{"formula": "BaSrCu₃AmO₇", "sg": "Pmm2", "xc": "DFT-r2SCAN", "magnitude of the spin contribution to the americium magnetic moment in the presence of SOC [μB]": 4.90}
{"formula": "NbW₂Se₂S₄", "sg": "R3m", "xc": "r²SCAN+rVV10", "magnitude of the spin contribution to the niobium magnetic moment in the presence of SOC [μB]": 0.00}